First-principles data

r2SCAN meta-GGA run on Hf4Ta2Al3C3 [C2/c, No. 15] finished: D(E) averaged from about 0.4 eV below to about 0.4 eV above EF = 0.312 states/eV per atom
DFT (PBEsol) run on TaSnSe2 [P63/mmc, No. 194], hafnium substitutional on tantalum (Hf_Ta), sublattice concentration 1/8 finished: D(E) averaged from about 0.4 eV below to about 0.4 eV above EF = 0.422 states/eV per atom
r2SCAN meta-GGA run on La5Zn2Te [I4/mcm, No. 140], neutral tellurium interstitial (Te_i), supercell of 32 atoms finished: D(E) averaged from about 0.4 eV below to about 0.4 eV above EF = 0.941 states/eV per atom
BLYP run on TaNb5Co7 [R3m], Sn substituting for Nb (site 5 of 5), 20% Sn finished: D(E) averaged from about 0.4 eV below to about 0.4 eV above EF = 1.407 states/eV per atom, spin polarisation of the electronic states near the Fermi level = -15.64 %, total spin magnetic moment of the cell = 3.532 μ_B, largest local magnetic moment (spin contribution) = 0.888 μ_B
r2SCAN+SOC run on Cu3AsSe4 [P-43m, No. 215], silicon substitutional on arsenic (Si_As), sublattice concentration 1/8 finished: D(E) averaged from about 0.4 eV below to about 0.4 eV above EF = 0.440 states/eV per atom
r2SCAN meta-GGA run on PtCuZn3Sn2 [P63/mmc, No. 194], magnesium substitutional on tin (Mg_Sn), sublattice concentration 1/12 finished: D(E) averaged from about 0.4 eV below to about 0.4 eV above EF = 0.241 states/eV per atom
HSE06 hybrid DFT run on IrCuAl2 [Cmme], Ge substituting for Al (14-fold site), 1 in 24 finished: D(E) averaged from about 0.4 eV below to about 0.4 eV above EF = 0.120 states/eV per atom
HSE06 hybrid DFT run on Ir7NiSn4 [C2/m, No. 12] finished: D(E) averaged from about 0.4 eV below to about 0.4 eV above EF = 0.418 states/eV per atom
DFT (PBEsol) run on TiPt4Se8Te2 [P3m1, No. 156], neutral copper interstitial defect (Cu_i), supercell of 45 atoms finished: D(E) averaged from about 0.4 eV below to about 0.4 eV above EF = 0.388 states/eV per atom, total spin magnetic moment of the cell = 0.000 μ_B, largest local magnetic moment (spin contribution) = 0.000 μ_B
DFT (PBEsol) run on Hf2Ta5MoC6 [P1] finished: D(E) averaged from about 0.4 eV below to about 0.4 eV above EF = 0.297 states/eV per atom
TM run on Ta2NbV3N6 [P-6], neutral Nb-on-Ta antisite (site 1 of 2), 36-atom cell finished: D(E) averaged from about 0.4 eV below to about 0.4 eV above EF = 0.266 states/eV per atom
SOGGA run on NbFe2Pd9 [P4/mmm, No. 123] (remark: not the ground state) finished: D(E) averaged from about 0.4 eV below to about 0.4 eV above EF = 0.891 states/eV per atom, spin polarisation of the electronic states near the Fermi level = -44.67 %, largest local magnetic moment (spin contribution) = 3.355 μ_B
rVV10 run on NbSe2 [P63/mmc, No. 194], phosphorus substitutional on selenium (P_Se) (site 2 of 2), sublattice concentration 1/32 finished: D(E) averaged from about 0.4 eV below to about 0.4 eV above EF = 0.646 states/eV per atom
LDA (VWN) run on 1T-NbTe2 finished: D(E) averaged from about 0.4 eV below to about 0.4 eV above EF = 0.608 states/eV per atom
WC run on L12 TiPd3, vanadium substitutional on titanium, sublattice concentration 1/8 (remark: doubtful) finished: D(E) averaged from about 0.4 eV below to about 0.4 eV above EF = 0.540 states/eV per atom, total spin magnetic moment of the cell = 1.857 μ_B
r2SCAN+rVV10 run on RuNi6Zn [P4/mmm] finished: D(E) averaged from about 0.4 eV below to about 0.4 eV above EF = 1.325 states/eV per atom
HSE06 hybrid DFT run on CuAgPbTe3 [P1, No. 1] finished: D(E) averaged from about 0.4 eV below to about 0.4 eV above EF = 0.289 states/eV per atom
DFT-LDA run on Cr2CuN [Pmmn, No. 59] (remark: doubtful: the average over energy may be far from the value at the Fermi level itself, and can even change the other way) finished: D(E) averaged from about 0.4 eV below to about 0.4 eV above EF = 0.804 states/eV per atom
r2SCAN meta-GGA run on BaLaAu2Zn2 [P-3m1, No. 164] finished: D(E) averaged from about 0.4 eV below to about 0.4 eV above EF = 0.686 states/eV per atom
r2SCAN meta-GGA run on NbPd5Zn [P4/mmm, No. 123] finished: D(E) averaged from about 0.4 eV below to about 0.4 eV above EF = 0.234 states/eV per atom
DFT (PBEsol) run on Ca3Zn2As4 [C2/m], In substituting for Zn, 1 in 8 finished: D(E) averaged from about 0.4 eV below to about 0.4 eV above EF = 0.127 states/eV per atom
TM run on Zr3Pd2Zn [P4mm, No. 99] finished: D(E) averaged from about 0.4 eV below to about 0.4 eV above EF = 0.824 states/eV per atom
DFT-LDA run on Ca3Cu2O4Br2 [I4/mmm, No. 139], neutral calcium interstitial (Ca_i), supercell of 33 atoms finished: D(E) averaged from about 0.4 eV below to about 0.4 eV above EF = 0.121 states/eV per atom
HSE06 hybrid DFT run on Sn3Sb2As [I4/mmm, No. 139] finished: D(E) averaged from about 0.4 eV below to about 0.4 eV above EF = 0.386 states/eV per atom